DFT results

| formula | system | functional | remark | reaction energy (from the separated reactants to the adsorbed products) [eV] | reaction energy (from the separated reactants to the separated products) [eV] |
|---|---|---|---|---|---|
| a-SiO2 slab with 4.1 surface OH per nm² | reaction O-[C3H9Si]* + WCl5 → O-WCl4* + [C3H9Si]Cl at a full inhibitor layer of (dimethylamino)trimethylsilane (bound by SiMe3(NMe2) + H* → SiC3H9* + C2H7N; 2.8 per nm²), less one molecule per cell,, cell footprint 1.45 nm² | HSE06-D3(BJ)//r2SCAN+rVV10 | not checked against measurements; one patch of a glass that a learned potential made; the slab has a lower form | -0.64 | -0.22 |